According to HSE06-D3(BJ)//r2SCAN+rVV10, the reaction O-AlEt2* + H2 → O-AlHEt* + C2H6 (co-reactant's ligand exchange; following O-H* + AlEt3 → O-AlEt2* + C2H6; the grafted Al is bonded to one O and one OH of the surface) on (101)-oriented alpha-cristobalite SiO2 with a silanol number of 4.9 OH/nm2 (all single silanols) (cell area 1.63 nm²) has a calculated gap of the thin slab with its surface states (before the step) of 5.11 eV, a highest occupied level of the slab (before the step, relative to vacuum) of -6.53 eV, a lowest unoccupied level of the slab (before the step, relative to vacuum) of -1.42 eV, a calculated gap of the thin slab with its surface states (at the transition state) of 5.41 eV, a calculated gap of the thin slab with its surface states (after the step, with any gaseous product gone) of 5.59 eV and a highest occupied level of the slab (after the step, with any gaseous product gone, relative to vacuum) of -7.06 eV.

At the r2SCAN meta-GGA level, an O atom (bonded to 2 In and 1 Ga; 2.86 Å from the defect) at an O vacancy (charge 0; the missing O was bonded to 4 In; nearest metals In at 1.7 Å, In at 2.3 Å, In at 2.6 Å, In at 2.7 Å and Ga at 2.9 Å) in amorphous In-Ga oxide (In:Ga = 3:1) (remark: not checked against measurements; a learned potential made the glass; it may ionize in a larger cell; with the core hole its sign may differ) shows an initial-state O 1s binding-energy shift (relative to its element's mean in the defect-free film) of 0.40 eV and an initial-state O 1s binding-energy shift (relative to the same atom without the defect) of 0.13 eV.

At the rev-vdW-DF2 level, an ordered monolayer of the phosphonic acid C11H23O3P (R-PO(OH)2 → RPO3H* + ½ H2, R = undec-10-enyl) on bare TiN(100) surface (molecular coverage 4.48 nm⁻², 2 per periodic cell) (remark: this kind of calculation missed its lab check; such changes were mostly too negative) shows a change in work function on coating of 0.70 eV.

According to r2SCAN meta-GGA, Fe_i diffusion in ZrB2 [P6/mmm] has a magnetic moment of Fe (in the lowest state) of 1.56 μB, a relaxation volume (in the lowest state) of 22.3 Å³ and a shortest Fe-B distance (in the lowest state) of 1.91 Å.